1. SrPbO2 (space group Pmc21): AK13 ε_∞ (isotropic average) 5.318, orientationally averaged refractive index in the long-wavelength limit 2.306
2. Mg2Te3O (space group P21): r²SCAN+D4 ε_∞ (isotropic average) 7.778, orientationally averaged refractive index in the long-wavelength limit 2.789